{"formula": "Li15 Mn7 O24 Sb1", "sg": "C2, monoclinic", "xc": "r²SCAN+U", "formation enthalpy [eV atom⁻¹]": -2.15}
{"formula": "B4 Ca1 Co3 Mn1", "sg": "P-1, triclinic", "xc": "r2SCAN", "incompressibility [GPa]": 186}
{"formula": "Cu1 K1 S1", "sg": "Pnma, orthorhombic", "xc": "r2SCAN", "volume [Å³ per atom]": 29.4}
{"formula": "strontium nitride", "sg": "P-3m1, trigonal", "xc": "r2SCAN", "volume [Å³ per atom]": 25.1}
{"formula": "Au1 Cs3 Pb5", "sg": "P63/mmc, hexagonal", "xc": "r2SCAN", "density ρ [g/cm3]": 5.79, "E_hull (compound itself excluded from the hull) [meV/atom]": 153, "cohesive energy E_c [eV atom⁻¹]": 2.38}
{"formula": "Cu10 S13 Te4", "sg": "I-42m, tetragonal", "xc": "r2SCAN", "volume [Å³ per atom]": 20.1}
{"formula": "Ba3Zr2Os2O12", "sg": "Pn-3m", "xc": "r2SCAN", "ferromagnetic stabilization energy relative to the lowest competing magnetic order [meV per magnetic atom]": -120}
{"formula": "Cu3 I3 Pt1 Te2", "sg": "P-3m1, trigonal", "xc": "r²SCAN+rVV10", "formation enthalpy [eV atom⁻¹]": -0.26}
{"formula": "Ca4 Cl2 N1 P1", "sg": "R-3m, rhombohedral", "xc": "r²SCAN+rVV10", "magnetization M [Bohr magnetons per atom]": 0.00}
{"formula": "Ra2AcNbO6", "sg": "C2/m", "xc": "HSE06 with spin-orbit coupling", "minimum direct gap minus fundamental gap from HSE06 with spin-orbit coupling [eV]": 0.06, "spin–orbit lowering of the HSE06 gap E_g [eV]": 0.12}
{"formula": "Al2 Ni4 Sc3 Si2", "sg": "Immm, orthorhombic", "xc": "PBE", "elastic shear modulus [GPa]": 55, "Young's modulus E [GPa]": 143}
{"formula": "Cd1 Ge1 Sr1", "sg": "P63/mmc, hexagonal", "xc": "r2SCAN", "calculated energy band gap [eV]": 0.00}